With DFT-r2SCAN, we obtain for orthorhombic LaZn2Al4 (space group Cmmm) a La 5d orbital occupancy per atom of 2.6, a band center ε_5d − E_F of occupied La states of -2.42 eV, a La 4f orbital occupancy per atom of 0.2, a band center ε_4f − E_F of occupied La states of -1.45 eV, a Zn 3d orbital occupancy per atom of 9.9 and a band center ε_3d − E_F of occupied Zn states of -7.87 eV.

With DFT-r2SCAN, we obtain for monoclinic Rb2Be(SO4)2·2H2O (space group P21/c) an O 2p orbital occupancy per atom of 4.9 and a normalized first moment of the occupied O 2p projected density of states about the VBM of -3.12 eV.

Calculations on orthorhombic Sc2Te (space group Immm) with DFT-r2SCAN yield a Sc 3d orbital occupancy per atom of 2.0, a band center ε_3d − E_F of occupied Sc states of -1.40 eV, a Te 5s orbital occupancy per atom of 1.7, a band center ε_5s − E_F of occupied Te states of -12.63 eV, a Te 5p orbital occupancy per atom of 4.6 and a band center ε_5p − E_F of occupied Te states of -4.39 eV.

With DFT-r2SCAN, we obtain for monoclinic Ba4Ag3Au (space group Pm) a Ba 5p orbital occupancy per atom of 6.0, a band center ε_5p − E_F of occupied Ba states of -14.44 eV, an Ag 4d orbital occupancy per atom of 9.9, a band center ε_4d − E_F of occupied Ag states of -4.98 eV, an Au 5d orbital occupancy per atom of 9.8 and a band center ε_5d − E_F of occupied Au states of -4.54 eV.

Calculations on Hf6CrSb2 (space group P-62m) with DFT-r2SCAN yield a Sb 5p orbital occupancy per atom of 3.6 and a band center ε_5p − E_F of occupied Sb states of -3.93 eV.

With DFT-r2SCAN, we obtain for orthorhombic HfRuSi (space group Ima2) a Hf 5d orbital occupancy per atom of 3.1, a band center ε_5d − E_F of occupied Hf states of -2.96 eV, a Ru 4d orbital occupancy per atom of 7.4, a band center ε_4d − E_F of occupied Ru states of -2.76 eV, a Si 3p orbital occupancy per atom of 2.9 and a band center ε_3p − E_F of occupied Si states of -3.79 eV.

Calculations on K2Ge4O7 (space group P-3m1) with DFT-r2SCAN yield an O 2p orbital occupancy per atom of 5.0 and a normalized first moment of the occupied O 2p projected density of states about the VBM of -3.47 eV.

Calculations on tetragonal MgPd12Ag3 (space group P4/mmm) with DFT-r2SCAN yield a Pd 4d orbital occupancy per atom of 9.4, a band center ε_4d − E_F of occupied Pd states of -2.35 eV, an Ag 4d orbital occupancy per atom of 9.8 and a band center ε_4d − E_F of occupied Ag states of -4.31 eV.

Calculations on monoclinic AgCu2Br6 (space group C2/c) with r²SCAN+U+rVV10 yield an Ag 4d orbital occupancy per atom of 9.5, a band center ε_4d − E_F of occupied Ag states of -4.22 eV, a Cu 3d orbital occupancy per atom of 9.6, a band center ε_3d − E_F of occupied Cu states of -2.73 eV, a Br 4p orbital occupancy per atom of 5.4 and a band center ε_4p − E_F of occupied Br states of -2.38 eV.

Calculations on orthorhombic RbAgCdSe2 (space group Cmme) with r²SCAN+rVV10 yield a Rb 4p orbital occupancy per atom of 6.0, a normalized first moment of the occupied Rb 4p projected density of states about the VBM of -10.96 eV, an Ag 4d orbital occupancy per atom of 9.8, a normalized first moment of the occupied Ag 4d projected density of states about the VBM of -3.53 eV, a Cd 4d orbital occupancy per atom of 10 and a normalized first moment of the occupied Cd 4d projected density of states about the VBM of -8.16 eV.

Calculations on tetragonal ordered Mg0.8Zn0.2In (space group P4/mmm) with DFT-r2SCAN yield a Zn 3d orbital occupancy per atom of 10, a band center ε_3d − E_F of occupied Zn states of -7.66 eV, an In 5s orbital occupancy per atom of 1.4, a band center ε_5s − E_F of occupied In states of -5.42 eV, an In 5p orbital occupancy per atom of 2.7 and a band center ε_5p − E_F of occupied In states of -3.18 eV.

With DFT-r2SCAN, we obtain for YV2Fe10 (space group Immm) an Y 4d orbital occupancy per atom of 2.4, a band center ε_4d − E_F of occupied Y states of -2.40 eV, a V 3d orbital occupancy per atom of 3.9, a band center ε_3d − E_F of occupied V states of -2.29 eV, a Fe 3d orbital occupancy per atom of 6.8 and a band center ε_3d − E_F of occupied Fe states of -2.60 eV.